{"formula": "inward O diffusion at Ru(10-11)", "case": "1.5 O atoms/nm², from its most stable site up to 2.15 Å deep to that 2.15 to 4.3 Å deep", "xc": "rev-vdW-DF2", "remark": "this method missed its lab check", "overall electronic energy barrier (w/o ZPVE) [eV]": 2.26, "zero-point energy correction to the barrier [eV]": -0.02, "pre-exponential factor at 300 °C [s⁻¹]": 7.5e+12}